Simulation summary

Calculations on near-interfacial V_O defect with one N atom added, a-Al₂O₃ on a-InGa₃Zn₂O₈ (0.3 Å into the amorphous InGa3Zn2O8 from interface 1) with HSE06 (remark: one site in one model; the glass itself may hold the carrier; the passivant doesn't stay bonded at the defect; a nearby site is lower; a lower state of another sort isn't counted; includes a wider rearrangement of the stack; an unsure charge correction; its depth differs with its charge; this method missed its lab check) yield a transition level above valence band of amorphous InGa3Zn2O8 (+5/+4) of 0.56 eV.